Compound, System, Theory, Remark, Result
reaction ScI* + H* → Sc* + HI* on Sc/Si-terminated ScSi(010) (axes c < a < b), -, harmonic transition-state theory on RPBE//rev-vdW-DF2, a lower minimum lies just before the saddle; the saddle is mainly another motion than the bond's breaking, "log10 k_fwd (s⁻¹ per site, unit coverages) at 200 °C -17.5; log10 k_fwd (s⁻¹ per site, unit coverages) at 300 °C -12.0; log10 k_fwd (s⁻¹ per site, unit coverages) at 400 °C -8.2"
Zn(C₂H₅)₂ on Ru(0001) with 1.3 hfac nm⁻² preadsorbed, "1.59 nm² cell, hfac: hexafluoroacetylacetonate", rev-vdW-DF2, an adsorbed state may be short-lived; it may split as it lands, maximum Zn-C bond length within the adsorbate 1.96 Å; d(C–C) in the adsorbate 1.53 Å
"amorphous mixed oxide of indium, gallium and zinc in the atomic proportions 1:3:6", "O atom (bonded to 1 In, 1 Ga and 1 Zn; 3.04 Å from the defect) at an O vacancy (charge 0; the missing O was bonded to 1 In, 1 Ga and 2 Zn; nearest metals In at 1.6 Å, Ga at 1.9 Å, Zn at 2.1 Å, Zn at 2.1 Å and Zn at 3.5 Å)", DFT (r2SCAN), such values missed their lab check; a learned potential made the glass, electric quadrupole coupling constant C_Q of the O-17 nucleus 3.94 MHz; η (EFG) 0.11
decomposition of adsorbed Rh(acac)(CO) to adsorbed Rh(CO) and adsorbed acetylacetonate on the (100) surface of rhodium, acac: acetylacetonate, harmonic transition-state theory on RPBE//rev-vdW-DF2, -, log10 k_fwd (s⁻¹) at 200 °C 3.2; log10 k_fwd (s⁻¹) at 300 °C 4.8; log10 k_fwd (s⁻¹) at 400 °C 6.0; log10 of the backward rate constant in site⁻¹ s⁻¹ at 300 °C and unit coverages 7.4
amorphous indium zinc oxide with an atomic In:Zn ratio of 5:1, "O atom (neighbours Zn at 1.95 Å (which has 4 O), In at 2.06 Å (5 O), In at 2.13 Å (6 O)), sample 2, generated by quenching, no defect introduced, smeared by 1 eV, energy axis anchored to the peak position measured for ZnO", r2SCAN with a full core hole, such values missed their lab check; a learned potential made the glass, "O K-edge absorption threshold (taken at a cross-section of 0.25 Mb) 531.09 eV; O K-edge XAS centroid (528–548 eV) 538.53 eV; X-ray absorption peak energy Ep (O K edge, 1st of 4 peaks) 532.4 eV; O K-edge photoabsorption peak location (no. 2 of 4) 534.8 eV; O K-edge XAS peak energy E_peak (3rd of 4) 538.1 eV; position of the 4th of 4 absorption peaks at the O K edge 546.6 eV"
bare Ge(100) slab with p(2×2) dimer buckling, "C atom (bonded to 2 H and 2 C; one of 2 alike) of intact adsorbed BuSH, adsorbed at a surface density of 0.78 × 10¹⁴ per cm²", r2SCAN on r2SCAN+rVV10 geometries, -, Q_Bader of C (ground state) 0.02 e; q_Bader(C) with the core hole (hole charge included) -1.08 e; increase in the adsorbate's Bader electron population with the core hole (an overestimate of the charge transfer) 0.16; full span of initial-state C 1s XPS shifts within the set of like atoms (highest − lowest) 0.33 eV
"aniline adsorbed on fluorinated α-Al2O3(0001), with 5.1 terminal F and 5.1 bridging F per nm²", "coverage 0.73 per nm², intact", rev-vdW-DF2//r2SCAN+rVV10, not checked against measurements, Ead (negative values indicate attraction to the surface) -1.34 eV
the reaction TaHCp2* → TaH(Cp)* + (Cp)* on N-terminated ε-TaN(10-11), -, harmonic transition-state theory on r2SCAN+rVV10//rev-vdW-DF2, "the same calculation in rev-vdW-DF2 missed its lab check on barriers; an adsorbate's ring lies on the surface, and has nearly left its metal", log10 k_fwd (s⁻¹) at 200 °C 5.9; log10 k_fwd (s⁻¹) at 300 °C 7.1; log10 k_fwd (s⁻¹) at 400 °C 8.0